Calculated properties

Zr<sub>2</sub>Au<sub>4</sub>Cd<sub>3</sub> (space group C2/m, #12) by vdW-DF3-opt1 => density of states within about 0.2 eV of the Fermi level 0.447 states/eV per atom
ZrS (space group F-43m, #216) by LDA => density of states within about 0.2 eV of the Fermi level 1.035 states/eV per atom, mean Fermi velocity 3.404 10⁵ m/s, energy relative to the P4/nmm structure 612.3 meV/atom
SnReF<sub>6</sub> (space group R-3, #148), cell parameters taken from PbReF<sub>6</sub> by HSE => magnetic moment 0.38 μB/atom
TiCoNiAl (space group F-43m) by r²SCAN (remark: doubtful) => largest spin moment on one atom 1.408 μB
BeSc2SiN4 (space group I-42m) by MS1 => calculated band gap 2.01 eV
NbOBrI<sub>2</sub> (space group C2/m, #12), biaxial ε<sub>∥</sub> = -1%, (010) plane by rev-vdW-DF2 => volume 28.6 Å³/atom
Ti<sub>3</sub>VAl<sub>2</sub>N<sub>2</sub> (space group P3m1, #156) by PBEsol+DMFT => largest lasting moment of a d shell in the paramagnet 0.313 μB, largest instantaneous moment of a d shell 1.869 μB, mass enhancement of the quasiparticles 1.247
In<sub>3</sub>Ga<sub>3</sub>NP<sub>4</sub>As (space group P1, #1), biaxial ε<sub>∥</sub> = +0.75%, (010) plane by r²SCAN => energy relative to the unstrained cell 1.178 meV/atom, mean in-plane stress, positive in tension 1.168 GPa
Pb<sub>4</sub>CdTe<sub>5</sub> (space group I4/mmm, #139) by PET-OMAD-S (machine-learned potential) (remark: without LO-TO splitting) => highest zone-center phonon 119 cm-1
Pb<sub>3</sub>HgTe<sub>4</sub> (space group C2/c, #15), P1 site ordering, fraction of unlike pairs = 42% by GGA-PBEsol => energy relative to the C2/m order -0.929 meV/atom
Mn<sub>2</sub>SbBi (space group R-3m, #166) by HSE => calculated band gap 0.00 eV
Sr<sub>2</sub>Fe<sub>4</sub>GeP<sub>3</sub> (space group Amm2, #38), +0.75% shear, axes [100] and [010] by GGA-PBEsol => calculated band gap 0.00 eV
CaPt2GaPb (space group P4/nmm) by SCAN => density of states within about 0.2 eV of the Fermi level 0.436 states/eV per atom
In<sub>6</sub>N<sub>4</sub>PAs (space group P3m1, #156), biaxial ε<sub>∥</sub> = +1%, (0001) plane by r²SCAN => strain normal to the (0001) plane -0.827 %
orthorhombic Cu<sub>2</sub>CdGeS<sub>4</sub>, -0.8% uniaxial strain parallel to [001] by GGA-PBEsol => hole mass (harmonic mean over directions) 0.327 m_e, energy relative to the unstrained cell 0.502 meV/atom, uniaxial stress, positive in tension -0.957 GPa
MgNbCo<sub>2</sub> (space group Fm-3m, #225) by PET-OMat-S (machine-learned potential) => formation energy -0.07 eV/atom